Simulation summary

Calculations on the (C_O + F_O) complex in sapphire (alumina) (charge +1, spin 1, about C1 symmetry, nucleus: Al with 5 O at 1.82 to 2.09 Å and 1 C at 2.10 Å, 2.1 Å from the atom with the most spin) with HSE06 (remark: the ground state is unsure; the isotropic part lacks core polarization) yield an isotropic component of the aluminum-27 hyperfine interaction of 30.3 MHz and a ²⁷Al anisotropic hyperfine constant b (A∥ = a + 2b) of 5.42 MHz.